1. hexagonal ScZn2Te3H (#187), (11-20) surface plane, 5.8 Å film: DFT (PBEsol) calculated band gap 0.64 eV
2. tetragonal CrB, (110) surface plane, 6.1 Å film: r2SCAN+rVV10 (remark: doubtful) calculated band gap 0.00 eV; vs experiment: bulk CrB (orthorhombic, Bf type, Cmcm): band gap 0 eV (metallic, no gap)
3. orthorhombic Cd5S4Se (#44), (100) surface plane, 6.2 Å film: HSE06@PBE calculated band gap 2.54 eV
4. rhombohedral Mg8As4Br3Cl (#166): DFT (PBE) calculated band gap 0.65 eV